monoclinic Cu5AgNi2 in C2/m, -2% biaxial strain parallel to (010)
functional: EAM (force field)
energy relative to the unstrained cell: 5.032 meV/atom
mean in-plane stress, positive in tension: -3.108 GPa

rhombohedral rubidium lead trichloride (RbPbCl3) in R-3, +1.6% biaxial strain in (11-20), no Poisson relaxation
functional: SevenNet-0+D3(BJ) (machine-learned potential)
energy relative to the unstrained cell: 1.560 meV/atom
mean in-plane stress, positive in tension: 0.443 GPa

Mn2PdNiSb2 in R3m, +1% biaxial strain in the (0001) plane
functional: MACE-MPA-0 (machine-learned potential)
energy relative to the unstrained cell: 1.808 meV/atom
mean in-plane stress, positive in tension: 1.519 GPa

tetragonal Pd4Si in P4/nmm, [100], [001] shear strain component = +3.6%
functional: PET-MAD-S 1.6 (machine-learned potential)
energy relative to the unstrained cell: 3.005 meV/atom
shear stress: 1.776 GPa

LiH3O2 in C2/m, +1.5% biaxial strain in the (001) plane
functional: PET-OMat-S+D3(BJ) (machine-learned potential)
energy relative to the unstrained cell: 0.517 meV/atom
mean in-plane stress, positive in tension: 0.750 GPa

NiAs-type BaO in P63/mmc, -2.4% biaxial strain in the (11-20) plane, other dimensions held
functional: WC
energy relative to the unstrained cell: 13.93 meV/atom
mean in-plane stress, positive in tension: -4.806 GPa

rhombohedral Co7Mo6 in R-3m, +0.8% [0001] uniaxial strain
functional: EAM (force field)
energy relative to the unstrained cell: 0.544 meV/atom
uniaxial stress, positive in tension: 1.590 GPa

rhombohedral Bi8Te3 in R-3m, -1% [0001] uniaxial strain
functional: GFN1-xTB (tight binding)
energy relative to the unstrained cell: 0.339 meV/atom
uniaxial stress, positive in tension: -0.335 GPa